Calculated properties

r²SCAN gives the (100) surface of SrS3 (P-421m) (10.0 Å film) a calculated smallest direct gap of 1.546 eV.
HSE predicts that the (100) surface of V5Ge (Cmmm) (10.3 Å film) (remark: doubtful: it includes the strain energy of another functional's geometry) has a surface energy of 2.70 J/m2.
r2SCAN+rVV10 predicts that ordered GeTe0.5Se0.5 (#123) has a volume of 24.1 Å³/atom.
r²SCAN gives the (11-20) surface of BaCoF6 (#166) (3.6 Å thick) a surface energy of 0.32 J/m2.